First-principles data

| compound | symmetry | case | functional | remark | ΔEf [eV/atom] |
|---|---|---|---|---|---|
| CaCoRuSiGe | P4mm | - | PBEsol | - | -0.6 |
| PtSe5SF2 | No. 1 | - | rev-vdW-DF2 | - | -0.4 |
| YNiIn | No. 189 | - | LDA | doubtful: it includes the strain energy of another functional's geometry | -0.5 |
| CaMgAg2Au3 | No. 5 | - | MACE-MPA-0 (machine-learned potential) | - | -0.5 |
| Ni4Cu5Al3 | No. 156 | - | r2SCAN | - | -0.3 |
| V3CuN | No. 221 | - | HSE06 | - | -0.5 |
| V2NbB4 | No. 71 | - | MS-B86bl | doubtful: it includes the strain energy of another functional's geometry | -0.8 |
| Al5N2PAs2 | No. 160 | - | MS0 | doubtful: it includes the strain energy of another functional's geometry | -0.6 |
| Nb2CoAl4 | No. 8 | spins ferromagnetic | AM05 | doubtful: it includes the strain energy of another functional's geometry | -0.2 |
| Pt4Ag2Se3S3 | No. 156 | - | PBEsol | - | -0.3 |
| Fe3Ni7 | No. 12 | - | PBEsol | - | -0.1 |
| MgGe2 | No. 139 | - | r2SCAN | - | 0.2 |
| YCuPb | No. 194 | - | SevenNet-0 (machine-learned potential) | - | -0.4 |
| MgSc2ZrO6 | No. 146 | - | HSE06 | - | -3.5 |
| PbCd4Te5 | Imm2 | - | LDA | doubtful: it includes the strain energy of another functional's geometry | -0.3 |
| Cd2In2O5 | R3m | - | r2SCAN | - | -1.5 |
| Sc2AlN3 | No. 36 | - | PET-OMAD-S (machine-learned potential) | - | -1.7 |
| Cr4AlGa | No. 129 | - | PET-OMat-S (machine-learned potential) | - | -0.1 |
| CaHgGe | No. 194 | - | PET-MAD-S 1.6 (machine-learned potential) | - | -0.5 |
| Ge2Si11C | No. 44 | - | PET-OMat-S (machine-learned potential) | - | 0.1 |
| Sr2CuSb | No. 225 | - | PBEsol | - | -0.5 |
| PbZn2O3 | No. 71 | - | PBEsol | - | -1.2 |
| VCrFe | No. 129 | - | TM | doubtful | -0.1 |
| CoTeBr | P3m1 | - | HSE06 | doubtful: it includes the strain energy of another functional's geometry | -0.4 |